formula  space group  system  functional  remark  result
Sr2AlO3H  I4mm, #107  +3% biaxial strain in the (110) plane  r2SCAN  -  strain normal to the (110) plane -0.808 %
Mg2ZnC3N6  C2/m  -  r2SCAN  -  density 3.016 g/cm³; mean distance to the nearest neighbour 1.466 Å; lattice constant a 5.625 Å; lattice constant b 9.743 Å; lattice constant c 5.058 Å; β of the conventional cell 111.6 °
ZrV2GaN  Cmcm, #63  -  HSE06  -  density of states within about 0.4 eV of the Fermi level 0.391 states/eV per atom; highest zone-centre vibration of the computed cell 595.8 cm⁻¹; energy of mixing from Zr3GaN and V3GaN in the Cmcm structure 90.97 meV/atom
Cs2HgSiSe4  I-42m, #121  -  BLYP  without LO-TO splitting  top optical phonon 367 cm⁻¹
In2BP2Sb  P3m1, #156  -  HSE06  -  energy of formation 0.31 eV per atom
Cs3Ag2Cl2Br3  I4/mmm, #139  -  r2SCAN+D4  -  volume 36.9 Å³ per atom
Cs2TeI4Cl2  I4/mmm  -  PBEsol  -  theoretical band gap 1.35 eV
FeRhF6  R-3, #148  -  BLYP  -  largest spin moment on one atom 4.023 μB